Simulation summary

We ran r2SCAN on Al substituting for B in LaNi4B (P-31m) (1 in 6) and found that its lattice constant a is 5.087 Å, its lattice constant c is 7.065 Å, its mean distance from the doped site to its 6 nearest neighbours is 2.279 Å and its change in volume per atom is 2.466 %.
We ran r2SCAN+D3(BJ)-ATM+SOC on a (11-20)-oriented LaIrZn surface (P-6m2, no. 187) (10.8 Å film) and found that its surface energy is 1.37 J/m2.
We ran GAM on Hg7SeTe6 (Cm) and found that its calculated gap between filled and empty levels is 0.000 eV.
When Fe6Cr2MoMn3 (Immm, no. 71) is calculated with PBEsol, the energy of formation is 0.08 eV/atom.
When a (110)-oriented InGaP2 surface (Pmc2_1, no. 26) (10.3 Å film) is calculated with HSE12s, the ionization energy is 5.65 eV.
When La4AgAu3 (Pm, no. 6) is calculated with SevenNet-l3i5 (machine-learned potential), the transverse speed of sound in a polycrystal is 1.101 km/s and the elastic Debye temperature is 121.8 K.
We ran HSE06 on substitutional Si on the Al site (next to 1 As and 3 P) in Ga5Al2P4As3 (R3m, no. 160) (1 in 6) and found that its calculated widest gap near the Fermi level is 1.617 eV and its calculated gap between filled and empty levels is 0.000 eV.
We ran r2SCAN on a (10-10)-oriented Zr3Ti3SiAs2 surface (P-62m, no. 189) (12.0 Å film) and found that its surface energy is 1.97 J/m2.
When substitutional Br on the O site (site 5 of 5) in barium titanium oxide (C222_1, no. 20) (1 in 18) is calculated with AM05, the calculated widest gap near the Fermi level is 2.160 eV and the calculated gap between filled and empty levels is 0.000 eV. When undoped BaTiO3 (perovskite, P4mm) is measured, the band gap is 3.3 eV (approximate).
When Zn5S2Te3 (I-4m2, no. 119) is calculated with PET-OMat-S (machine-learned potential), the elastic constant C44 is 33.49 GPa, the Poisson's ratio (Hill average) is 0.285, the longitudinal speed of sound in a polycrystal is 4.112 km/s, the transverse speed of sound in a polycrystal is 2.255 km/s and the elastic Debye temperature is 254.2 K.
We ran HISS on MnPt14Pd (P4/mmm) and found that its density of states within about 0.4 eV of the Fermi level is 0.520 states/eV per atom, its spin polarisation near the Fermi level is -47.91 % and its largest spin moment on one atom is 4.405 μB.
We ran HSE06 on PtSbAs (P2_1/c, no. 14) (remark: doubtful: it includes the strain energy of another functional's geometry) and found that its energy of formation is -0.60 eV/atom.
We ran HSE06 on the (110) surface of Sc2PtPd (Fm-3m) (13.8 Å film) and found that its work function is 3.59 eV.
We ran HSE06 on S substituting for O (site 3 of 3) in LiRuPb2O6 (P21/c) (1 in 24) (remark: doubtful: it includes the strain energy of another functional's geometry) and found that its substitution energy is 1.84 eV.
When neutral interstitial La in SrLaCoH6 (F-43m, no. 216) (36-atom cell) is calculated with r2SCAN, the density of states within about 0.4 eV of the Fermi level is 0.110 states/eV per atom, the spin polarisation near the Fermi level is 36.71 % and the largest spin moment on one atom is 1.518 μB.
We ran MACE-MPA-0 (machine-learned potential) on a neutral Te vacancy in In2TeS4 (I4/m) (28-atom cell, from the pure elements) and found that its defect formation energy is 0.14 eV.
When substitutional Sn on the Ga site in Ga2Se5 (I4/m, no. 87) (1 in 8) is calculated with r2SCAN+D3(BJ), the net spin moment of the cell is 0.999 μB and the largest spin moment on one atom is 0.148 μB.
We ran HSE06 on substitutional Mn on the Rh site in L12 TaRh3 (Pm-3m, no. 221) (1 in 24) and found that its density of states within about 0.4 eV of the Fermi level is 0.371 states/eV per atom, its spin polarisation near the Fermi level is 7.87 %, its net spin moment of the cell is 3.157 μB and its largest spin moment on one atom is 4.133 μB.
We ran LDA on a (100)-oriented UFeAs2 surface (P4/nmm, no. 129) (3.9 Å film) and found that its net moment is 0.00 μB/atom.
We ran r2SCAN on a neutral Sn vacancy in Mg2Au4Sn (C2/m, no. 12) (42-atom cell) and found that its mean outward shift of the defect site's first shell of neighbours is -0.193 Å and its largest shift of a host atom is 0.815 Å.
When substitutional P on the O site (site 1 of 3) in triclinic double perovskite strontium magnesium molybdenum oxide (1 in 18) is calculated with HISS, the calculated gap between filled and empty levels is 1.694 eV, the net spin moment of the cell is 1 μB and the largest spin moment on one atom is 0.497 μB.
When a (110)-oriented Na5H4F surface (C2/m, no. 12) (9.5 Å film) is calculated with LDA, the ionization energy is 4.29 eV.
When a neutral Zn vacancy in Ni6Zn2C (Fm-3m) (36-atom cell, from the pure elements) is calculated with HSE06 (remark: doubtful: it includes the strain energy of another functional's geometry), the defect formation energy is 2.73 eV.
When substitutional Ni on the Pt site in YPt2Cu (P4/mmm, no. 123) (1 in 16) is calculated with PBEsol, the density of states within about 0.4 eV of the Fermi level is 0.176 states/eV per atom.